Crystal, Space group, Theory, Electron band mass [mₑ]
K₃PbIn₃Br₈, "R3̄m, rhombohedral", r²SCAN+rVV10, 0.51
RbTmS2, R-3m, r²SCAN+rVV10, 0.52
LaCoTeO6, P312, r²SCAN+U, 4.10
LiTlO₂, "I4₁/amd, tetragonal", r2SCAN meta-GGA, 0.34